First-principles data

r²SCAN gives Li4WO5 (space group I4) a mass per unit volume of 5.49 g/cc, an energy relative to the most stable decomposition products of 31 meV per atom and a cohesion energy of 5.20 eV atom⁻¹.

r2SCAN+rVV10 predicts that In₄AsP₃ (space group P4̄3m) has a mass per unit volume of 4.98 g/cc, an energy relative to the most stable decomposition products of 4 meV per atom and a cohesion energy of 3.39 eV atom⁻¹.

r2SCAN+rVV10 gives Mg₅Al₇O₁₆ (space group P2/m) a mass per unit volume of 3.51 g/cc, an energy relative to the most stable decomposition products of 58 meV per atom, a cohesion energy of 6.05 eV atom⁻¹ and a total density of states (TDOS) at EF of 0.22 per eV per atom.

r²SCAN predicts that HoNi₂Al₅ (space group Immm) has a mass per unit volume of 5.41 g/cc, an energy relative to the most stable decomposition products of 17 meV per atom and a total density of states (TDOS) at EF of 0.28 per eV per atom.

r²SCAN gives GdPdAl (space group P6̄2m) a mass per unit volume of 7.97 g/cc, an energy relative to the most stable decomposition products of 11 meV per atom, a cohesion energy of 4.76 eV atom⁻¹ and a total density of states (TDOS) at EF of 0.55 per eV per atom.

r²SCAN gives TiIn (space group P4/mmm) a mass per unit volume of 6.98 g/cc, an energy relative to the most stable decomposition products of -25 meV per atom, a cohesion energy of 3.80 eV atom⁻¹ and a total density of states (TDOS) at EF of 0.38 per eV per atom.

rev-vdW-DF2 gives NaZr₃Te₆ (space group P3̄1m) a mass per unit volume of 5.61 g/cc, an energy relative to the most stable decomposition products of 6 meV per atom and a total density of states (TDOS) at EF of 0.41 per eV per atom.

r²SCAN predicts that UPd₂Al₃ (space group P6/mmm) has a mass per unit volume of 8.33 g/cc, an energy relative to the most stable decomposition products of -31 meV per atom, a cohesion energy of 4.80 eV atom⁻¹ and a total density of states (TDOS) at EF of 0.31 per eV per atom.

In the lab, CsTeF5 (orthorhombic, Pnma) shows a density of 4.12 g/cm³ (single crystal, measured density). r2SCAN+rVV10 gives cesium pentafluorotellurate(IV) (space group Pbcm) a mass per unit volume of 4.46 g/cc, an energy relative to the most stable decomposition products of 18 meV per atom and a cohesion energy of 3.71 eV atom⁻¹.

r2SCAN+rVV10 predicts that LiCeCuTe₄ (space group P4/nmm) has a mass per unit volume of 6.36 g/cc, an energy relative to the most stable decomposition products of 58 meV per atom, a cohesion energy of 3.75 eV atom⁻¹ and a total density of states (TDOS) at EF of 0.38 per eV per atom.

In the lab, IrAsSe (pyrite type, Pa-3) shows a density of 10.97 g/cm³ (298 K, X-ray density). r2SCAN+rVV10 gives IrAsSe (space group P2₁3) a mass per unit volume of 10.89 g/cc, an energy relative to the most stable decomposition products of 8 meV per atom and a cohesion energy of 5.07 eV atom⁻¹.

r²SCAN predicts that K₂PtAs₂ (space group Cmcm) has a mass per unit volume of 5.00 g/cc, an energy relative to the most stable decomposition products of 7 meV per atom and a cohesion energy of 3.24 eV atom⁻¹.

r²SCAN predicts that SrHfP₂ (space group R3̄m) has a mass per unit volume of 5.99 g/cc, an energy relative to the most stable decomposition products of -57 meV per atom, a cohesion energy of 5.13 eV atom⁻¹ and a total density of states (TDOS) at EF of 0.09 per eV per atom.

r²SCAN gives ScZr₃Sb₂ (space group I4mm) a mass per unit volume of 6.82 g/cc, an energy relative to the most stable decomposition products of 3 meV per atom, a cohesion energy of 5.16 eV atom⁻¹ and a total density of states (TDOS) at EF of 0.92 per eV per atom.

HSE predicts that Ho₂MgTiO₆ (space group P2₁/c) has a mass per unit volume of 7.44 g/cc and an energy relative to the most stable decomposition products of 11 meV per atom.

r2SCAN+rVV10 predicts that TlNbOI₄ (space group C2) has a mass per unit volume of 6.03 g/cc, an energy relative to the most stable decomposition products of -8 meV per atom and a cohesion energy of 3.62 eV atom⁻¹.

r²SCAN predicts that Ta₁₂Al₃BC₈ (space group P6̄2m) (no spin) has a mass per unit volume of 12.72 g/cc, a cohesion energy of 7.89 eV atom⁻¹ and a total density of states (TDOS) at EF of 0.271 per eV per atom.

When HfBe2 (P6/mmm) is measured, the density is 8.322 g/cm³ (X-ray density). r²SCAN gives HfBe₂ (space group P6/mmm) a mass per unit volume of 8.33 g/cc, an energy relative to the most stable decomposition products of 3 meV per atom, a cohesion energy of 4.85 eV atom⁻¹ and a total density of states (TDOS) at EF of 0.49 per eV per atom.

r²SCAN gives LaAgAs2 (space group Pbcm) a mass per unit volume of 7.15 g/cc, an energy relative to the most stable decomposition products of -32 meV per atom, a cohesion energy of 4.09 eV atom⁻¹ and a total density of states (TDOS) at EF of 0.09 per eV per atom.

r²SCAN gives In₃GaO₆ (space group R3̄) a mass per unit volume of 6.93 g/cc, an energy relative to the most stable decomposition products of 19 meV per atom and a cohesion energy of 4.57 eV atom⁻¹.

r²SCAN gives La₃Pd₅Si (space group Imma) a mass per unit volume of 8.56 g/cc, an energy relative to the most stable decomposition products of -1 meV per atom, a cohesion energy of 5.02 eV atom⁻¹ and a total density of states (TDOS) at EF of 0.47 per eV per atom.

HSE gives Cu₈Ti₁₅SbO₄₀ (space group P1) a mass per unit volume of 4.83 g/cc and an energy relative to the most stable decomposition products of 67 meV per atom.

r²SCAN predicts that Ga2AlN3 (space group Cmc21) has a mass per unit volume of 5.21 g/cc, an energy relative to the most stable decomposition products of 1 meV per atom and a cohesion energy of 4.90 eV atom⁻¹.

r2SCAN+rVV10 predicts that Mg5O4(OH)2 (space group R-3m) has a mass per unit volume of 3.25 g/cc, an energy relative to the most stable decomposition products of 12 meV per atom and a cohesion energy of 4.96 eV atom⁻¹.